DFT results

BaZnSn (P63/mmc) | DFT-r2SCAN | near-Fermi-level density of states (DOS, window half-width ≈ 0.4 eV): 0.272 states/eV per atom
Heusler NbCo2Al (Fm-3m), Bi substituting for Co, 1 in 16 | vdW-DF2 | near-Fermi-level density of states (DOS, window half-width ≈ 0.4 eV): 0.704 states/eV per atom | spin polarization around the Fermi energy: -19.30 % | total magnetization of the cell: 14.04 Bohr magnetons | largest single-site spin moment (m_max): 1.010 Bohr magnetons
HP2-SiS2 (P21/c) | optB88-vdW | theoretical largest energy gap near the Fermi level: 2.897 eV | theoretical electronic gap between occupied and empty levels: 2.897 eV
ScNi2Sb (P63/mmc) | DFT-PBEsol | V/N: 15.4 Å³ per atom